| Formula | Space group | System | Functional | Remark | Result |
|---|---|---|---|---|---|
| fluorite-type cobalt disilicide | #225 | (111) face, d_slab = 12.4 Å | LDA | - | density of states within about 0.2 eV of the Fermi level 0.538 states/eV per atom |
| tetragonal ordered In₀.₅Ga₀.₅Se | #123 | (110) face, d_slab = 5.7 Å | PBE | - | density of states within about 0.2 eV of the Fermi level 0.336 states/eV per atom |
| trigonal MnSb₂Si | #156 | (112̄0) face, d_slab = 4.0 Å | PBEsol | - | density of states within about 0.2 eV of the Fermi level 0.319 states/eV per atom; spin polarisation near the Fermi level 0.89 %; largest spin moment on one atom 4.159 μB |
| monoclinic AgAu₆ | #12 | (001) face, d_slab = 12.7 Å | PBE+D3 | doubtful: the k-mesh, or the interpolation on it, may be too coarse | density of states within about 0.2 eV of the Fermi level 0.293 states/eV per atom |
| hexagonal close-packed aluminum | - | (112̄0) face, d_slab = 21.5 Å | rSCAN | - | density of states within about 0.2 eV of the Fermi level 0.423 states/eV per atom |
| rhombohedral AgAu | #166 | - | revPBE | - | density of states within about 0.2 eV of the Fermi level 0.290 states/eV per atom; mean Fermi velocity 13.18 10⁵ m/s |
| rhombohedral Ba₂N (dibarium nitride) | #166 | - | PBEsol | - | density of states within about 0.2 eV of the Fermi level 0.665 states/eV per atom; mean Fermi velocity 2.808 10⁵ m/s |
| ZrTiNbN3 | Imm2 | (010) surface, 4.4 Å film | rev-vdW-DF2 | - | density of states within about 0.2 eV of the Fermi level 0.491 states/eV per atom |
| trigonal TiS₂ (titanium disulfide) | #164 | two-dimensional crystal, layer count 2 | optB88-vdW | doubtful | density of states within about 0.2 eV of the Fermi level 0.098 states/eV per atom |
| VPtNi | Imm2 | (010) surface, 7.3 Å film | PBE | - | density of states within about 0.2 eV of the Fermi level 1.325 states/eV per atom |
| hexagonal CrMo₃N₄ | #187 | (112̄0) face, d_slab = 4.2 Å | PBE | doubtful | density of states within about 0.2 eV of the Fermi level 0.490 states/eV per atom |
| orthorhombic CoPW | #62 | (010) face, d_slab = 7.4 Å | PBEsol | - | density of states within about 0.2 eV of the Fermi level 0.931 states/eV per atom |